[a learned potential, at 300 K with vibrations, on a structure that the potential relaxed and DFT didn't] intermetallic Y3MgRh4 (space group No. 229): volume at 300 K with vibrations by a learned potential = 18.52 Å³ per atom
[HSE06] potassium zinc phosphide (KZnP) (space group No. 194): net magnetic moment = 0.00 μB/atom
[r2SCAN] tantalum vanadium oxide (TaVO5) (space group No. 9): electronic permittivity = 4.77, lowest optical vibration at Γ = 39 cm⁻¹, highest vibration at Γ, with the longitudinal shift = 1024 cm⁻¹, mean frequency of the polar vibrations = 52 cm⁻¹
[PBEsol] strontium lanthanum titanium oxide (SrLa4Ti4O15) (space group No. 165), (0001) surface: ionization energy = 5.40 eV
[an independent-particle absorption spectrum (r2SCAN+rVV10, shifted to HSE06's gap)] B2S3 (space group No. 176): birefringence at 589 nm = 0.767, refractive index at 589 nm = 2.34, calculated height of the onset of absorption above the band gap = 0.14 eV
[r2SCAN] BiNbO4 (space group C2/c): hole mass in the heaviest direction = 5.04 mₑ, holes' distance to the next band at their edge = 0.69 eV, electrons' least distance to the next band, among the states near their edge = 0.39 eV, holes' least distance to the next band, among the states near their edge = 0.24 eV, distance from the electrons' edge to the other spin's = 0.00 eV, distance from the holes' edge to the other spin's = 0.00 eV
[vdW-DF-cx] strontium lead sulfide (SrPbS2) (space group No. 166): net magnetic moment = 0.00 μB/atom
[r2SCAN] Al2W2TeO12 (space group Cmm2): net magnetic moment = 0.00 μB/atom
[PBEsol, from the optical spectrum] intermetallic Hf3Re (space group No. 71), wavelength: 800, thickness: 10: plasma energy of the free electrons = 4.49 eV
[r2SCAN+D3] Lu2SbHO2 (space group No. 42): density = 8.99 g/cm³, energy above competing phases = 131 meV/atom, states at Fermi level = 0.20 per eV per atom
[r2SCAN] rubidium calcium iodide (RbCaI3) (space group No. 63): share of the lattice thermal conductivity that is tunnelling between modes at 300 K by the Boltzmann equation in r2SCAN = 17 %, ratio of the best direction's lattice thermal conductivity to the worst's at 300 K by the Boltzmann equation in r2SCAN = 2.40, share of the heat-carrying phonons' scattering that is by four-phonon collisions at 300 K by the Boltzmann equation in r2SCAN = 23 %
[r2SCAN] CsCl-type LiAl: density = 1.84 g/cm³, energy above competing phases = 108 meV/atom, cohesive energy = 2.67 eV/atom, states at Fermi level = 0.23 per eV per atom; vs experiment: LiAl (δ, cubic, Fd-3m): density 1.725 g/cm³
[r2SCAN] potassium sodium sulfide (KNa3S4) (space group No. 164): formation energy = -1.03 eV/atom
[optB86b-vdW] Ge2Sb2TeSe2S2 (space group No. 164): net magnetic moment = 0.00 μB/atom
[r2SCAN] YVB4 (space group Cmmm): width of the hyperbolic range of photon energy = 0.00 eV, chroma C* = 1, lightness L* = 73, redness a* = 1, yellowness b* = 1, least plasma energy over polarisations = 2.16 eV
[HSE06] TlSbS2 (space group No. 146): calculated least direct gap = 1.35 eV; vs experiment: TlSbS2 (P-1): smallest direct gap 1.69 eV (300 K, reflectivity)
[r2SCAN+rVV10] antiperovskite Rb3OBr: calculated Kane energy of the transition across the least direct gap = 0.41 eV, calculated height of the onset of absorption above the band gap = 0.19 eV
[r2SCAN] LiTcB4 (space group Immm): volume = 8.1 Å³/atom
[r2SCAN] intermetallic Cu2Be (space group No. 139): volume = 10.2 Å³/atom
[r2SCAN] LaIr2Ge2 (space group I4/mmm): phonon-limited resistivity at 300 K along the best direction = 9.54 μΩ cm, ratio of the highest to the lowest resistivity by direction = 3.47, phonon-limited resistivity at 77 K by Ziman's formula in r2SCAN = 3.20 μΩ cm, rise of the phonon-limited resistivity with temperature at 300 K in r2SCAN = 0.36 % per K, Drude lifetime of the electrons at 300 K in r2SCAN = 15.9 fs, plasma energy in r2SCAN = 4.11 eV
[PBEsol] strontium osmium silicide (SrOsSi3) (space group No. 107): rise of pressure for each kelvin at fixed volume and 300 K by PBEsol = 3.42 MPa/K
[HSE06] potassium thallium telluride (KTlTe3) (space group No. 44): calculated least direct gap = 1.44 eV
[HSE06] HgSi2O4 (space group No. 166): calculated least direct gap = 2.52 eV
[PBEsol] CaLaSi2H2 (space group No. 38): formation energy = -0.64 eV/atom
[PET-OMat, harmonic, on a structure that the potential relaxed and DFT didn't] intermetallic Sc2InAl (space group No. 225): lowest optical phonon at Γ (negative if imaginary) by a learned potential = 167 cm⁻¹, highest phonon at Γ without the LO shift by a learned potential = 242 cm⁻¹, lowest phonon among the waves that double the cell (negative if imaginary) by a learned potential = 31 cm⁻¹, most imaginary phonon (negative, or 0 if there is none) by a learned potential = 0 cm⁻¹, top of the phonon spectrum by a learned potential = 281 cm⁻¹, mean phonon frequency by a learned potential = 166 cm⁻¹
[an optimally tuned hybrid with spin-orbit coupling] indium aluminum oxide (InAlO2) (space group No. 122): calculated band gap = 2.58 eV
[r2SCAN+rVV10] KPS3 (space group R3c): volume = 27.7 Å³/atom
[PBEsol, quasi-harmonic to first order] intermetallic CaZn (space group No. 221): mean linear thermal expansion at 300 K by PBEsol = 21.6 10⁻⁶/K, mean Grüneisen parameter at 300 K by PBEsol = 1.37, thermal pressure coefficient at 300 K by PBEsol = 2.35 MPa/K
[r2SCAN] intermetallic HfOsBe2 (space group No. 225): formation energy = -0.25 eV/atom
[r2SCAN] Tl4BSe2SCl (space group Cm): density = 6.52 g/cm³, energy above competing phases = 48 meV/atom, cohesive energy = 3.22 eV/atom
[r2SCAN+rVV10, for the best-conducting or the mean polarisation] intermetallic Na2Li3Hg2Bi5 (space group No. 156): energy of the lowest plasmon for the best-conducting or the mean polarisation = 11.50 eV
[r2SCAN] sodium thallium silver bromide (Na2TlAgBr4) (space group No. 123): formation energy = -1.18 eV/atom